First-principles data

r2SCAN meta-GGA predicts that In substituting for Sb in PdPt2Sb2 (R-3m) (1 in 14) has a unit cell dimension a of 4.022 Å, a lattice constant c of 21.34 Å, an average distance from the impurity site to the 6 nearest atoms of 2.744 Å and a per-atom volume change ΔV/V0 of -0.086 %.
DFT (PBEsol) gives Sc8CS4 (R-3m, rhombohedral) a density of states N(E) averaged over approximately EF ± 0.4 eV of 0.546 states/eV per atom, a Voigt–Reuss–Hill shear modulus of 54.41 GPa, an E_Hill of 135.5 GPa, a C11 of 154.7 GPa, a C12 of 54.62 GPa and a C13 of 53.59 GPa.
r2SCAN meta-GGA gives Li2TlAsSe2S2 (Fmm2, orthorhombic) a compression modulus of 28 GPa.
r2SCAN meta-GGA gives the (101) Y2ScCu3 surface (P4/mmm, tetragonal) (slab thickness = 6.4 Å) an average nearest-neighbor distance of 2.718 Å, a vertical distance between the film's topmost and bottommost nuclei of 5.495 Å and a shortest interatomic contact of 2.544 Å.
BEEF-vdW gives the (110) surface of Zr5Se4 (I4/m) (21.9 Å film) a density of states N(E) averaged over approximately EF ± 0.2 eV of 0.601 states/eV per atom.
r2SCAN meta-GGA gives HfW2RuO8 (Cmm2, orthorhombic) an enthalpy of formation of -2.3 eV/atom.
DFT (PBEsol) gives ScNiSn (Pnma, orthorhombic) a density of states N(E) averaged over approximately EF ± 0.4 eV of 0.567 states/eV per atom.
MVS predicts that tellurium substituting for sulfur in RbSnSe2S (P-1, triclinic) (25% Te-doped) has a calculated largest energy gap near the Fermi level of 1.902 eV and a calculated E_gap (HOMO-LUMO) of 1.902 eV.
mBEEF predicts that the (100) surface of Ta3Pd (Cmmm) (6.9 Å film) has a vacuum work function of 4.0 eV.
HSE06 hybrid DFT predicts that MgScMoO4 (Imma, orthorhombic) has an enthalpy of formation of -2.6 eV/atom.
r2SCAN meta-GGA predicts that the (11-20) surface of IrRh2Ni2Al5 (R3m) (4.2 Å film) has a calculated band-gap energy of 0.0 eV.
r2SCAN meta-GGA gives Al2Te2Se (I41md, tetragonal) a directional harmonic mean hole mass ⟨1/mh*⟩⁻¹ of 0.394 m₀, a C11 of 64.03 GPa, a C12 of 12.45 GPa, a C13 of 7.01 GPa, a C33 of 35.26 GPa and a C44 of 14.48 GPa.
r2SCAN meta-GGA predicts that a neutral Ag-on-Cu antisite in Ag8CuIn3 (P3m1) (48-atom cell) (remark: doubtful: the cells may differ in a second way, such as a distortion that only some of them made, so their differences needn't come from the stated change) has a maximum change in position of a host atom of 0.788 Å.
HSE06 hybrid DFT gives the (010) surface of Ga2AlPAs2 (Imm2) (5.9 Å film) a calculated band-gap energy of 1.1 eV.
HSE06 hybrid DFT gives wurtzite-stannite Ag2ZnSiS4 an enthalpy of formation of -0.6 eV/atom.
r2SCAN meta-GGA predicts that the (001) Sc6MnGa5 surface (Immm, orthorhombic) (slab thickness = 20.8 Å) has an average nearest-neighbor distance of 2.815 Å, a vertical distance between the film's topmost and bottommost nuclei of 18.68 Å and a shortest interatomic contact of 2.785 Å.
HSE06 hybrid DFT predicts that ZnAs4 (P21/c, monoclinic) has a calculated band-gap energy of 0.0 eV.
r2SCAN meta-GGA gives Mn3Cu4Ge2 (P-62m, hexagonal) a density of states N(E) averaged over approximately EF ± 0.2 eV of 0.270 states/eV per atom, a DOS spin polarization near EF of -8.01 % and a largest on-site spin moment of 3.716 μ_B.
DFT (PBEsol) predicts that the neutral copper self-interstitial in AuCu5Sn4 (P1, triclinic) (simulation box of 30 atoms) has a density of states N(E) averaged over approximately EF ± 0.4 eV of 0.323 states/eV per atom.
DFT (PBEsol) gives Ti3ZrO8 (I-42m, tetragonal) a volume per atom of 10 Å³ per atom.
r2SCAN meta-GGA predicts that the (10-10) Y3Bi2S surface (P-3m1, trigonal) (slab thickness = 14.6 Å) has an average nearest-neighbor distance of 2.902 Å, a vertical distance between the film's topmost and bottommost nuclei of 13.98 Å and a shortest interatomic contact of 2.636 Å.
r2SCAN meta-GGA predicts that the (101) Sc2As surface (P4/nmm, tetragonal) (slab thickness = 13.9 Å) has a surface energy per unit area of 1.7 J/m².
DFT (PBEsol) predicts that the (010) surface of SnSiO4 (Cmmm) (9.7 Å film) has a CBM depth below vacuum of 5.7 eV.
BLYP+D3 predicts that antimony substituting for selenium (next to 1 Cd, 1 Mg and 2 Zn) in MgCdZn2Se4 (Cm, monoclinic) (1 out of 16) (remark: doubtful: it includes the strain energy of another functional's geometry) has a substitution energy of 2.8 eV.
HSE06 hybrid DFT predicts that the (10-10) ScZrIn surface (P63/mmc, hexagonal) (slab thickness = 17.3 Å) has a calculated band-gap energy of 0.0 eV.
HSEsol predicts that NaCuMnSe2 (Cm, monoclinic) has a calculated largest energy gap near the Fermi level of 1.669 eV, a calculated E_gap (HOMO-LUMO) of 1.669 eV and a largest on-site spin moment of 4.376 μ_B.
HSE03 gives a (10-10) film of GdPdSb (approximately 8 Å thick, with Pt on the outermost Pd sites) a density of states N(E) averaged over approximately EF ± 0.2 eV of 0.290 states/eV per atom, a DOS spin polarization near EF of 39.20 % and a largest on-site spin moment of 7.200 μ_B.
DFT-LDA predicts that the (11-20) CdS surface (R3m, rhombohedral) (slab thickness = 10.3 Å) (remark: doubtful: it includes the strain energy of another functional's geometry) has a surface energy per unit area of 0.5 J/m².
DFT (PBEsol) predicts that the (100) Ta5Ru surface (C2/m, monoclinic) (slab thickness = 14.5 Å) has a surface energy per unit area of 3.4 J/m².
HLE17 gives sulfur substituting for phosphorus (site 2 of 2) in CsP2H3O6 (P-1, triclinic) (1 out of 4) (remark: doubtful) a calculated largest energy gap near the Fermi level of 2.431 eV.
r2SCAN+SOC gives the (100) Sc2MoSi2 surface (P4/mbm, tetragonal) (slab thickness = 6.7 Å) a density of states N(E) averaged over approximately EF ± 0.2 eV of 0.930 states/eV per atom.
DFT (PBEsol) gives a neutral Mg vacancy in Ba3CaMg2 (P4/mmm) (24-atom cell) a density of states N(E) averaged over approximately EF ± 0.4 eV of 1.250 states/eV per atom.